## clean W(110), ordered monolayer of the thiol C18H38S (R-SH → RS* + ½ H2, R = octadecyl), 4.04 molecules per nm², 2 per cell
optB88-vdW on rev-vdW-DF2 geometries results
remark: not checked against measurements; noisy by about 0.05 eV
work function of the bare surface: 5.07 eV

## clean Pt(111), ordered monolayer of the phosphonic acid C6H7O3P (R-PO(OH)2 → RPO3H* + ½ H2, R = phenyl), 5 molecules per nm², 2 per cell
r2SCAN+rVV10 on rev-vdW-DF2 geometries results
remark: not checked against measurements
work function of the bare surface: 5.83 eV

## bare Ir(111), ordered monolayer of the carboxylic acid C3H6O2 (R-COOH → RCOO* + ½ H2, R = ethyl), 5.24 molecules per nm², 1 per cell
BEEF-vdW on rev-vdW-DF2 geometries results
remark: not checked against measurements
work function of the bare surface: 5.72 eV

## clean Ag(111), ordered monolayer of the thiol C7H8S (R-SH → RS* + ½ H2, R = benzyl), 4.63 molecules per nm², 2 per cell
r2SCAN+rVV10 on rev-vdW-DF2 geometries results
remark: not checked against measurements
work function of the bare surface: 4.53 eV

## clean Al(111), ordered monolayer of the sulfonic acid C8H18O3S (R-SO3H → RSO3* + ½ H2, R = octyl), 4.84 molecules per nm², 1 per cell
BEEF-vdW on rev-vdW-DF2 geometries results
remark: not checked against measurements
work function of the bare surface: 4.32 eV

## bare CoSi2(111), ending in a Si-Co-Si trilayer, ordered monolayer of the phosphonic acid C12H27O3P (R-PO(OH)2 → RPO3H* + ½ H2, R = dodecyl), 4.1 molecules per nm², 2 per cell
rev-vdW-DF2 results
remark: not checked against measurements
work function of the bare surface: 5.32 eV

## bare Re(0001), ordered monolayer of the phosphonic acid C10H6F17O3P (R-PO(OH)2 → RPO3H* + ½ H2, R = 1H,1H,2H,2H-perfluorodecyl), 3.81 molecules per nm², 1 per cell
optB88-vdW on rev-vdW-DF2 geometries results
remark: not checked against measurements; noisy by about 0.05 eV
work function of the bare surface: 5.26 eV

## bare Rh(111), ordered monolayer of the amine C6H7N (R-NH2 → RNH2*, R = phenyl), 4.02 molecules per nm², 2 per cell
optB88-vdW on rev-vdW-DF2 geometries results
remark: not checked against measurements; noisy by about 0.05 eV
work function of the bare surface: 5.45 eV

## bare Cu(100), ordered monolayer of the thiol C11H22S (R-SH → RS* + ½ H2, R = undec-10-enyl), 4.51 molecules per nm², 2 per cell
rev-vdW-DF2 results
remark: not checked against measurements
work function of the bare surface: 4.81 eV

## clean Ru(10-10), ordered monolayer of the amine C4H11N (R-NH2 → RNH2*, R = butyl), 3.49 molecules per nm², 2 per cell
optB88-vdW on rev-vdW-DF2 geometries results
remark: not checked against measurements; noisy by about 0.05 eV
work function of the bare surface: 5.04 eV

## clean Nb(110), ordered monolayer of the carboxylic acid C13H26O2 (R-COOH → RCOO* + ½ H2, R = dodecyl), 3.72 molecules per nm², 2 per cell
optB88-vdW on rev-vdW-DF2 geometries results
remark: not checked against measurements; noisy by about 0.05 eV
work function of the bare surface: 4.70 eV

## bare RuO2(110) surface, ordered monolayer of the carboxylic acid C13H26O2 (R-COOH → RCOO* + H*, R = dodecyl, H* on a surface anion), 2.55 molecules per nm², 1 per cell
BEEF-vdW on rev-vdW-DF2 geometries results
remark: not checked against measurements; r2SCAN+rVV10's magnetism here may be an artefact
work function of the bare surface: 5.78 eV